Simulation summary

| Compound | Symmetry | Case | Functional | Mean transverse strain [%] |
|---|---|---|---|---|
| brucite MgH$_{2}$O$_{2}$ | P$\bar{3}$m1 | [11$\bar{2}$0] axis strained uniaxially by -0.5% | PBE+D3(BJ) | 0.100 |
| hcp Sc | P63/mmc | -1.5% uniaxial strain along [0001] | GGA-PBEsol | 0.295 |
| θ-TaN | - | [0001] axis strained uniaxially by +3% | r²SCAN | -0.465 |
| AlBN$_{2}$ | P3m1 | [1$\bar{1}$00] axis strained uniaxially by -2.25% | GGA-PBEsol | 0.531 |